## Cr3Rh4Ir (space group I4/mmm)
r2SCAN meta-GGA results
plasma frequency: 4.88 eV
rms Fermi velocity: 4.08 ×10⁵ m/s
resistivity times mean free path: 9.02 ×10⁻¹⁶ Ω m²
lowest plasma frequency: 3.32 eV
highest plasma frequency: 5.50 eV
resistivity times mean free path along best axis: 7.03 ×10⁻¹⁶ Ω m²

## Ce$_{3}$Ni$_{2}$Sn$_{7}$ (space group Cmmm)
r2SCAN meta-GGA results
plasma frequency: 2.66 eV
rms Fermi velocity: 3.92 ×10⁵ m/s
resistivity times mean free path: 30.9 ×10⁻¹⁶ Ω m²
lowest plasma frequency: 1.78 eV
highest plasma frequency: 3.25 eV
resistivity times mean free path along best axis: 21.8 ×10⁻¹⁶ Ω m²

## TiV$_{6}$Mn$_{2}$ (space group C2/m)
r2SCAN meta-GGA results
plasma frequency: 4.46 eV
rms Fermi velocity: 3.29 ×10⁵ m/s
resistivity times mean free path: 8.82 ×10⁻¹⁶ Ω m²
lowest plasma frequency: 3.51 eV
highest plasma frequency: 5.63 eV
resistivity times mean free path along best axis: 5.59 ×10⁻¹⁶ Ω m²

## CaIrSn$_{5}$ (space group P4/mmm)
r2SCAN meta-GGA results
plasma frequency: 4.30 eV
rms Fermi velocity: 7.58 ×10⁵ m/s
resistivity times mean free path: 21.3 ×10⁻¹⁶ Ω m²
lowest plasma frequency: 4.25 eV
highest plasma frequency: 4.33 eV
resistivity times mean free path along best axis: 21.3 ×10⁻¹⁶ Ω m²

## Ba$_{2}$RhPdIn$_{4}$ (space group Amm2)
r2SCAN meta-GGA results
plasma frequency: 3.71 eV
rms Fermi velocity: 5.57 ×10⁵ m/s
resistivity times mean free path: 21.0 ×10⁻¹⁶ Ω m²
lowest plasma frequency: 3.63 eV
highest plasma frequency: 3.84 eV
resistivity times mean free path along best axis: 19.4 ×10⁻¹⁶ Ω m²

## SrAu$_{3}$In$_{3}$ (space group Pmmn)
r2SCAN meta-GGA results
plasma frequency: 4.67 eV
rms Fermi velocity: 7.77 ×10⁵ m/s
resistivity times mean free path: 18.7 ×10⁻¹⁶ Ω m²
lowest plasma frequency: 4.14 eV
highest plasma frequency: 5.36 eV
resistivity times mean free path along best axis: 14.2 ×10⁻¹⁶ Ω m²

## Cu$_{3}$GeSe$_{2}$S$_{2}$ (space group C2)
r2SCAN meta-GGA results
plasma frequency: 2.90 eV
rms Fermi velocity: 3.28 ×10⁵ m/s
resistivity times mean free path: 21.2 ×10⁻¹⁶ Ω m²
lowest plasma frequency: 2.86 eV
highest plasma frequency: 2.92 eV
resistivity times mean free path along best axis: 20.6 ×10⁻¹⁶ Ω m²

## FeRuRh$_{3}$ (space group P2$_{1}$/m)
r2SCAN meta-GGA results
plasma frequency: 3.21 eV
rms Fermi velocity: 2.41 ×10⁵ m/s
resistivity times mean free path: 12.7 ×10⁻¹⁶ Ω m²
lowest plasma frequency: 2.74 eV
highest plasma frequency: 3.47 eV
resistivity times mean free path along best axis: 10.6 ×10⁻¹⁶ Ω m²